Computed values

Q: What does HISS give for CrMo2C2 (No. 166)?
A: The DOS within ~0.2 eV of E_F is 0.317 states/eV per atom, the spin polarisation in the vicinity of the Fermi level is -35.74 % and the maximum local spin moment is 2.518 μB.

Q: What does TASK give for C6H14F2N2O10Sn2 (No. 2) (remark: doubtful)?
A: The conduction-band effective mass is 3.62 m_0.

As measured, unstrained Ba2SiO4 (Pnma) has a density of 5.4 g/cm³.
Task: estimate the hybrid DFT (HSE06) result for Ba2SiO4 (No. 11) (under biaxial strain of -3.6% in the (100) plane).
Answer: lattice parameter along the a axis 6.039 angstrom, b-axis lattice constant 5.517 angstrom, length of lattice vector c 7.498 angstrom, ρ_calc 5.006 g/cm3, average nearest-neighbor distance 1.919 angstrom and minimum first-shell distance around Si 1.628 angstrom

Q: What does PET-OMat-S (machine-learned potential) give for Li5PSe (No. 123)?
A: The G_H is 34.01 GPa, the E_Hill is 79.54 GPa, the C11 is 100.4 GPa, the C12 is -2.48 GPa, the C13 is 26.39 GPa and the C33 is 60.54 GPa.

Q: What does DFT (r2SCAN) give for Al4GeO4 (No. 36)?
A: The volume per atom is 15.5 Å^3/atom.

Q: What does DFT (r2SCAN) give for Ca3FeRuO8 (No. 160)?
A: The DOS within ~0.4 eV of E_F is 0.349 states/eV per atom, the spin polarisation in the vicinity of the Fermi level is 2.59 % and the maximum local spin moment is 2.804 μB.

Q: What does PBEsol+DMFT give for Mn3Fe2Co2 (No. 8)?
A: The maximum dynamically screened moment of a d shell in the paramagnetic state is 1.734 μB and the largest unscreened (instantaneous) d-shell local moment is 2.503 μB.

Q: What does PET-OMAD-S (machine-learned potential) give for ordered CuBS1.5Se0.5 (No. 1)?
A: The formation energy from the elements is -0.35 eV/atom.

Task: estimate the DFT (PBEsol) result for Mn2Mo2Cr3Ru (No. 47) (remark: doubtful).
Answer: distance from Mn to its farthest first-shell neighbor 2.979 angstrom

Task: estimate the DFT (r2SCAN) result for HfTa2SiC4 (P3m1).
Answer: DOS within ~0.2 eV of E_F 0.180 states/eV per atom

Task: estimate the DFT (LDA) result for La2PdAs2 (No. 194) (P = 1.5 GPa).
Answer: DOS within ~0.2 eV of E_F 0.225 states/eV per atom

Q: What does LAK give for Sr3MgFe2O9 (No. 164) ((0001) in-plane biaxial strain of -4.5%, no out-of-plane cell relaxation)?
A: The direction-averaged hole mass m_h (harmonic mean) is 1.162 m_0 and the maximum local spin moment is 2.508 μB.

Task: estimate the AM05 result for La2SiO5 (C2/c) (+1.5% biaxial strain in the (001) plane).
Answer: conduction-band effective mass 0.82 m_0

Task: estimate the r2SCAN+D3(BJ) result for Sb3Ga3N5As (P3m1) (at 1 GPa).
Answer: (V − V_0)/V_0 -2.567 %

Q: What does DFT (r2SCAN) give for KCo2F5 (No. 74)?
A: The maximum local spin moment is 2.750 μB.

Q: What does HISS+SOC give for K2Ga3 (No. 139)?
A: The calculated minimum vertical band gap is 0.996 eV.